At the optB88-vdW//rev-vdW-DF2 level, the reaction SiHCl3* → SiCl3* + H* on Si-terminated PtSi(011) (axes b < a < c) precovered with 5.1 F per nm² (1.58 nm² cell) (remark: the same calculation in rev-vdW-DF2 missed its lab check on clean surfaces' barriers; it binds differently on the clean surface) shows a transition-state energy relative to that on the clean surface, both referenced to the gas phase of 0.51 eV.
According to r2SCAN ΔSCF on r2SCAN+rVV10 geometries, a C atom (in C3H9O3Ti; bonded to 3 H and O; one of 3 alike) of the adsorbed product of the step O-H* + Ti(OMe)4 → O-Ti(OMe)3* + MeOH on hydroxylated anatase TiO2(001), with 4.7 terminal OH per nm² (coverage 0.78 per nm²) (remark: its lab check passed, but had no case like this; the real surface's full reconstruction is left out; the product may have lower forms) has a C 1s binding energy (referenced to the vacuum level of the adsorbate-free surface, calibrated to one measured line) of 291.75 eV.
According to optB86b-vdW on r2SCAN geometries, Sb migration by the vacancy mechanism in Zr (P63/mmc) (on Zr's site, paired with a vacancy of Zr) (remark: the same calculation in r2SCAN missed its lab check on differences between solutes) has an activation energy of diffusion with equilibrium vacancies of 2.96 eV and an E_a for diffusion at constant c_v of 0.79 eV.
At the rev-vdW-DF2 level, a vertically stacked bilayer of SnSSe over GaSe (SnSSe ordered S-Sn-Se from below) in AbbA CaB stacking (atomic planes listed from the bottom, A/B/C for anions, layers strained to share one in-plane unit cell) (remark: not checked against measurements; sensitive to the choice of valence shells) shows a stacking energy relative to AbbA BcA of 9.33 meV per unit cell and a d_int (distance between the layers' facing atomic planes) of 3.056 angstrom.
According to LAK on r2SCAN geometries, an O atom (neighbours Zn at 1.93 Å (which has 4 O), Ga at 1.96 Å (4 O), In at 2.14 Å (5 O), In at 2.58 Å (6 O); 2.04 Å from the defect) at an O vacancy with one H 3.9 Å away (charge -1; as H on metal; the missing O was bonded to 1 In, 2 Ga and 1 Zn; the metals nearest to the vacant site are Ga at 1.8 Å, In at 2.0 Å, In at 2.2 Å, Zn at 2.5 Å and In at 3.2 Å) in amorphous In-Ga-Zn oxide (In:Ga:Zn = 1:2:1) (remark: such values missed their lab check; a learned potential made the glass; the structure isn't a minimum in HSE06; metals trap two of the electrons, and in HSE06 such forms are almost never as stable as charge +1) has a ¹⁷O NMR quadrupolar coupling parameter C_Q of 3.41 MHz and a η (EFG) of 0.70.
According to DFT (r2SCAN), a Si interstitial in ordered Ga₀.₂₅Al₀.₇₅P (P-43m) (alloy with ordered site occupancies) has a closest silicon–gallium distance, charge state 0 of 2.25 angstrom and a closest silicon–gallium distance, charge state -1 of 2.27 angstrom.
According to hybrid DFT (HSE06), Ba on Hf's site next to interstitial H in monoclinic HfO2 (P21/c) (charge 0, spin 1/2, about C1 symmetry, nucleus: Hf with 7 O at 1.98 to 2.35 Å, 2.28 Å from the atom with the most spin) (remark: this charge is never the stable one) has a Voronoi atomic spin population ρ of -0.013 electrons, a s-orbital spin population in the atom's PAW sphere of -0.001 electrons, a p-orbital spin population in the atom's PAW sphere of -0.001 electrons and an atomic d spin population ρ_d (PAW sphere) of -0.012 electrons.
At the TASK level, N interstitial defect near the interface between SiO₂ and the underlying Si₃N₄ (a-Si₃N₄, distance to interface 1 = 1.3 Å, q = +1: bonds to 1 N + 1 Si, q = -1: bonds to 1 N + 2 Si) (remark: one site in one model; the same calculation in HSE06 missed its lab check) shows a defect level (0/-1) above E_V of a-Si₃N₄ of 2.10 eV.